MGGAC gives the (10-10) MgFe$_{2}$ surface (P6$_{3}$/mmc, No. 194) (thickness t = 12.4 Å) a density of states within about 0.2 eV of the Fermi level of 0.620 states/eV per atom, a spin polarisation near the Fermi level of -47.39 % and a largest spin moment on one atom of 3.084 μB.
MGGAC predicts that HfTiSi (Pnma) has a density of states within about 0.4 eV of the Fermi level of 0.781 states/eV per atom.
r²SCAN predicts that the (100) MgZn$_{2}$O$_{3}$ surface (Pmn2$_{1}$, No. 31) (thickness t = 9.7 Å) has an electron affinity of 3.66 eV.
optPBE-vdW gives a neutral Ge-on-Mn antisite (site 1 of 3) in Mn4Fe2GeSi (P-4m2) (32-atom cell, from the pure elements) (remark: doubtful: it includes the strain energy of another functional's geometry) a formation energy of 1.86 eV.
HISS gives the (11-20) InSnBr$_{3}$ surface (R3c, No. 161) (thickness t = 8.0 Å) a theoretical band gap of 3.19 eV.
PET-OMAD-S (machine-learned potential) predicts that the neutral Ga vacancy (site 2 of 3) in Y$_{2}$RuIr$_{3}$Ga$_{4}$ (P-4m2, No. 115) (supercell size: 30 atoms, reference: pure elements) has a formation energy of 1.00 eV.
HISS gives Te at the Se position (next to 2 Mo and 1 Sn) in a sheet of SnMoSe$_{4}$ (substitution level 1/24) (remark: doubtful: this k-mesh is coarse for a metal) a work function of 5.83 eV.
PBEsol predicts that a neutral O interstitial in MnAu$_{9}$Ag$_{2}$ (P4/mmm, No. 123) (periodic cell with 24 atoms) (remark: not the ground state) has a density of states within about 0.4 eV of the Fermi level of 0.327 states/eV per atom, a spin polarisation near the Fermi level of -12.14 %, a net spin moment of the cell of 9.014 μB and a largest spin moment on one atom of 4.075 μB.